Computed values

When the decomposition of surface-bound HN(CH3)2 to surface-bound CH3NHCH2 and hydrogen adatom on Ir(111) is calculated with r2SCAN+rVV10//rev-vdW-DF2 (remark: not checked against measurements), the surface reaction energy ΔE, each adsorbate in its own cell is -0.35 eV. When an N atom (bonded to 3 C; one of 2 alike) of intact adsorbed 1,3-dimethylimidazol-2-ylidene on TiN(100) (clean surface) (coverage 0.86 × 10¹⁴ cm⁻²) is calculated with r2SCAN ΔSCF on r2SCAN+rVV10 geometries (remark: its lab check passed, but had no case like this), the N 1s CLS in the initial-state approximation, relative to the substrate peak is 3.49 eV. When an O atom (bonded to 2 In, 1 Ga and 1 Zn; 3.59 Å from the defect) at interstitial H (charge -1; as H on metal; nearest metals In at 1.8 Å, In at 1.9 Å, Ga at 3.1 Å, Ga at 3.2 Å and Zn at 3.4 Å) in InGaZnO4 in the amorphous state is calculated with r²SCAN (remark: such values missed their lab check; a learned potential made the glass; usually not the lowest form at this charge; includes a lasting rearrangement of the glass; the sign means little, as η is near 1), the C_Q(¹⁷O) is -1.35 MHz and the quadrupolar asymmetry parameter η_Q is 0.96. When the BFCl⁻ + Cl dissociation channel of isolated BFCl2⁻ is calculated with ωB97M-V//ωB97X-D3(BJ) (remark: not checked against measurements), the dissociation energy at 0 K is 3.87 eV. We ran transition-state theory on HSE06-D3(BJ)//r2SCAN+rVV10 on the reaction O-H* + Ru(EtCp)2 → O-Ru(EtCp)* + EtCpH (Ru(EtCp)2 = bis(ethylcyclopentadienyl)ruthenium) at a full inhibitor layer of acetylacetone (enol) (bound by Hacac + OH* → C5H7O2* + H2O; 3.3 per nm²) on a-HfO2 with an OH site density of 6.7 sites/nm² (surface cell area 1.19 nm², p = 10 Pa) (remark: not checked against measurements; a higher saddle may lie on the way; a surface atom is drawn up, over an unknown barrier; an unconfirmed saddle; crowded by its periodic images; one patch of a glass that a learned potential made; with estimated vibrations) and found that its log10 of the net rate per site in s⁻¹ at 150 °C, for this reaction in the absence of competing ones is -48.2, its log10 of the net rate per site in s⁻¹ at 250 °C, for this reaction in the absence of competing ones is -39.3 and its log10 of the net rate per site in s⁻¹ at 350 °C, for this reaction in the absence of competing ones is -33.3. We ran transition-state theory on rev-vdW-DF2//r2SCAN+rVV10 on the reaction Zr(NMe2)4 → Zr(NMe2)3* + NMe2* (Zr(NMe2)4 = tetrakis(dimethylamido)zirconium) at a full inhibitor layer of acetylacetone (enol) (bound by Hacac → C5H7O2* + ½ H2; 2.7 per nm²) on bare Cu(111) (1.48 nm² cell, gas at 10 Pa) (remark: not checked against measurements; a higher saddle may lie on the way; a product has no bond to the surface, and might desorb; from a constrained structure, not a true saddle; includes a rearrangement of the surface; the inhibitors move aside, over an unknown barrier; with estimated vibrations) and found that its log10 of the net rate per site in s⁻¹ at 150 °C, for this reaction in the absence of competing ones is -11.9, its log10 of the net rate per site in s⁻¹ at 250 °C, for this reaction in the absence of competing ones is -10.8 and its log10 of the net rate per site in s⁻¹ at 350 °C, for this reaction in the absence of competing ones is -10.0. When an F atom (bonded to Si of the surface) of reacted PF5 (split into F4HOP (with OH from the slab, with no bond to the surface) and F (on Si)) on α-cristobalite SiO2 (101) with silanol number α_OH = 4.9 nm⁻² (single silanols) (coverage 0.61 × 10¹⁴ cm⁻²) is calculated with PBEsol ΔSCF on r2SCAN+rVV10 geometries (remark: not checked against measurements; other products may be lower), the core-level shift (CLS) of F 1s with respect to the mean over the distinct F atoms bound to P in the free PF5 molecule is -2.41 eV. We ran harmonic transition-state theory on optB88-vdW//rev-vdW-DF2 on the reaction tmm* → CH2C(CH)CH2* + H* on Ru(10-15) (tmm: trimethylenemethane) (remark: the same calculation in rev-vdW-DF2 missed its lab check on barriers) and found that its log10 of the rate constant of the forward reaction in s⁻¹ at 200 °C is 7.3, its log10 of the rate constant of the forward reaction in s⁻¹ at 300 °C is 8.4, its log10 of the rate constant of the forward reaction in s⁻¹ at 400 °C is 9.1 and its log10 of the site-normalized backward rate constant in s⁻¹ at unit coverages, 300 °C is 5.4. We ran LAK on tetragonal B2Mo3 [P4/mbm, #127] (remark: not checked against measurements) and found that its areal ballistic conductance for transport normal to the (001) plane is 0.814 ×10¹⁵ S/m², its areal ballistic conductance for transport normal to the (100) plane is 0.903 ×10¹⁵ S/m², its areal ballistic conductance for transport normal to the (110) plane is 0.870 ×10¹⁵ S/m², its areal ballistic conductance for transport normal to the (101) plane is 0.810 ×10¹⁵ S/m², its areal ballistic conductance for transport normal to the (111) plane is 0.818 ×10¹⁵ S/m² and its orientation-averaged ballistic conductance per unit area is 0.857 ×10¹⁵ S/m². When the complex formed by Al on the Ti site and a vacant O site in anatase titanium dioxide [I41/amd, #141] (charge state +1) is calculated with r²SCAN (remark: such values missed their lab check; HSE06 may give another structure), the average initial-state O 1s core-level shift (CLS, binding-energy scale) from pristine bulk for 2 atoms in the shell 3.5 Å from the defect center, higher in value of the shell's 2 environments is 0.09 eV and the initial-state O 1s BE shift vs. pristine bulk (one atom, 4.9 Å from defect center) is 0.61 eV. When the elementary step MoO2(NH)Br* → MoO2Br* + NH* on the Mo/N termination of β-Mo2N(001) is calculated with rev-vdW-DF2, the Mo-N bond length in the transition state (breaking bond) is 3.19 Å, the rigid-slab imaginary frequency at the first-order saddle point, given as a positive number is 144 1/cm, the net adsorbate charge at the transition state from Bader analysis is -1.78 e and the ΔE_ZPE‡ for the forward reaction is -0.06 eV. When a Ga atom (bonded to 5 O; to 6 O without the defect; 2.46 Å from the defect) at an O vacancy (charge +2; the missing O was bonded to 2 In and 2 Ga; nearest metals In at 2.1 Å, Ga at 2.4 Å, Ga at 2.5 Å, In at 2.5 Å and Ga at 3.6 Å) in amorphous In-Ga-O with In:Ga = 1:2 is calculated with r²SCAN (remark: such values missed their lab check; a learned potential made the glass), the gallium-71 quadrupolar coupling C_Q is 23.4 MHz and the quadrupolar asymmetry parameter η_Q is 0.39. We ran HSE06 on r2SCAN geometries on an O atom (bonded to 1 In and 2 Zn at 1.91 to 2.09 Å) in amorphous In-Ga-Zn oxide (In:Ga:Zn = 1:1:2) (defect-free, quenched sample 3) (remark: such values missed their lab check; a learned potential made the glass) and found that its C_Q(¹⁷O) is 4.75 MHz. We ran ωB97M-V//ωB97X-D3(BJ) on the gas-phase dissociation GaMeF2⁺ → GaMeF⁺ + F (remark: not checked against measurements) and found that its dissociation energy at 0 K is 1.63 eV. When the transition state of the gas-phase abstraction Ru(C6H6)(chd) + CH3 → Ru(cyclo[CH2CHCHCHCHCH])(C6H6) + CH4 (doublet path; chd: 1,3-cyclohexadiene) is calculated with ωB97X-D3(BJ), the breaking C–H bond length is 1.27 Å, the Mayer bond order (MBO) of the C–H bond being broken is 0.57, the incipient C–H bond distance is 1.43 Å and the Mayer bond order of the developing carbon–hydrogen bond is 0.48. We ran transition-state theory on rev-vdW-DF2//r2SCAN+rVV10 on the reaction C3H7Si* → C3H7* + Si* at a full inhibitor layer of trichloro(propyl)silane (bound by Si(nPr)Cl3 → SiC3H7* + 3 Cl*; 2.0 per nm²) on clean Mo(110) (lateral cell area: 1.54 nm²) (remark: r2SCAN+rVV10 missed its lab check on layers' densities and losses; other bonds change too) and found that its forward Arrhenius activation energy at 250 °C is 1.75 eV, its log10 of the forward reaction rate constant in s⁻¹, T = 250 °C is -3.6 and its log10 of the forward rate per site in s⁻¹ at 250 °C, ignoring the reverse reaction is -3.6. We ran r2SCAN+rVV10 on the reaction SiH2Cl2(g) → SiHCl2* + H* (dissociative adsorption) at the two atoms of one dimer (bare Ge and bare Ge) on clean, 2×1-reconstructed three-layer Ge film on Si(001) (2.36 nm² slab cell) and found that its R(Si-Ge) in the transition-state geometry, new bond is 2.61 Å, its R(H-Ge) in the transition-state geometry, new bond is 1.70 Å, its TS bond length of the Si–H bond that is cleaved is 1.72 Å and its lower bound on the magnitude of the imaginary frequency at the transition state is 94 1/cm. When a Zn atom (bonded to 4 O; 2.65 Å from the defect) at interstitial H (charge +1; as a hydroxyl; nearest metals Zn at 2.4 Å, Zn at 2.6 Å, Zn at 2.6 Å, Zn at 2.6 Å and Zn at 2.7 Å) in amorphous In-Zn-O with In:Zn = 1:2 is calculated with r²SCAN (remark: not checked against measurements; a learned potential made the glass; the structure isn't a minimum in HSE06; without the cell's charged background, about 0.2 eV higher per unit of positive charge; with the core hole its sign may differ), the Zn 1s XPS binding energy shift (initial-state approximation) referenced to the mean of all Zn sites in the defect-free film is -0.23 eV and the initial-state zinc 1s core-electron binding energy minus that of the same atom without the defect is 0.04 eV. We ran LDA on r2SCAN+rVV10 geometries on a co-substituted Mg/Hf pair on two Ga sites at the 180° ferroelectric domain wall parallel to (10-10) in wurtzite GaN (zigzag IDB*, q = 0, defect sites (0.333, 0.667, 0) and (-0.333, 0.333, -0.5) in the nonpolar parent cell, 1 defect per 99 Å²) (remark: not checked against measurements; a deeper place may be missing) and found that its defect binding energy at the domain wall, where positive values favour binding is 0.104 eV. We ran PBE0-D3(BJ)//ωB97X-D3(BJ) on gaseous Co(C2Me2)(CO)(NO) (name: (2-butyne)(carbonyl)(nitrosyl)cobalt) (remark: not checked against measurements) and found that its vertical IE is 7.32 eV and its adiabatic ionisation energy is 7.14 eV. We ran r2SCAN ΔSCF on r2SCAN+rVV10 geometries on an O atom (in CHO2; bonded to C; accepting an H bond from O) of reacted HCOOH (split into CHO2 (on Al) and H (on O)) on bare α-Al2O3(0001) (coverage 0.73 per nm²) (remark: other products may be lower) and found that its O 1s core ionization energy (relative to the vacuum level of the surface with no adsorbate, calibrated using one experimental peak) is 536.85 eV, its O 1s chemical shift referenced to the substrate's own O 1s line is 1.51 eV, its O 1s CLS in the initial-state approximation, relative to the substrate peak is 0.69 eV and its O 1s XPS shift due to final-state effects, measured from the substrate's own peak is 0.82 eV. When wurtzite GaN with Y on 16.7% of the cation sites (stress-free, one quasi-random Ga40Y8N48 cell) is calculated with HSE06 (remark: not checked against measurements), the unit-cell parameter a is 3.292 Å and the unit-cell parameter c is 5.249 Å. We ran LAK on r2SCAN geometries on an O atom (bonded to 2 In, 1 Ga and 1 Zn at 1.86 to 2.46 Å) in amorphous mixed oxide of indium, gallium and zinc in the atomic proportions 2:1:1 (undefected host, quenched structure no. 7) (remark: such values missed their lab check; a learned potential made the glass) and found that its C_Q(¹⁷O) is -4.35 MHz. When an In atom (bonded to 6 O; 3.67 Å from the defect) at an O vacancy (charge +2; the missing O was bonded to 2 In and 1 Ga; nearest metals In at 2.4 Å, In at 2.5 Å, Ga at 3.0 Å, In at 3.2 Å and Ga at 3.4 Å) in amorphous In-Ga-O with In:Ga = 3:1 is calculated with LAK on r2SCAN geometries (remark: such values missed their lab check, which had only other elements; a learned potential made the glass; the sign means little, as η is near 1), the ¹¹⁵In quadrupolar coupling constant C_Q is -209 MHz. We ran r2SCAN+rVV10 on rescaled rev-vdW-DF2 geometries on Sb substituting for one Mo atom at a depth of 2.4 Å in Si-terminated Mo3Si(110) (remark: the same calculation in rev-vdW-DF2 missed its lab check on pure metals; metastable, as a structure with a displaced host atom lies over 1 eV lower) and found that its ΔE_sub (Sb from SbH3(g) − 3/2 H2(g), Mo to Mo(s)) is 1.94 eV and its segregation energy ΔE_seg referenced to a like site 4.1 Å beneath the surface (negative values favour this site) is 0.13 eV. We ran r2SCAN ΔSCF on a Hf atom (bonded to 5 O at 2.01 to 2.22 Å and 1 Ti at 3.46 Å; 2.8 Å into the orthorhombic Hf0.5Zr0.5O2 from the electrode's outer plane that the polarization points away from) in a stack of TiN(111)/o-Hf0.5Zr0.5O2/TiN(111) capacitor (remark: atoms' shifts narrowly missed their lab check; one small model of the interface; the stack's own moments are left out; a final state screened by an electron from the metal, up to 1 eV under the poorly screened one; the oxide's binding energies are probably too high) and found that its ΔE_B(Hf 4f) relative to HfF4 vapor (solid referred to the Fermi level, vapor to the vacuum level) is -9.05 eV.